DFT results

SrTiO3 (perovskite, 8 f.u. cell, 1 Nd in place of Sr, 1 Al in place of Ti), one special quasirandom structure, stress-free, space group P1, pseudo-cubic axes ordered a ≤ b ≤ c by PBEsol on r2SCAN+rVV10 geometries (remark: not checked against measurements) → site-averaged aa component of the Sr Born effective charge tensor 2.56 e, site-averaged b-axis Born effective charge of strontium 2.57 e, mean cc component of the Born effective charge tensor of Sr 2.57 e, site-averaged aa component of the Nd Born effective charge tensor 3.90 e, site-averaged b-axis Born effective charge of neodymium 4.18 e, mean cc component of the Born effective charge tensor of Nd 4.21 e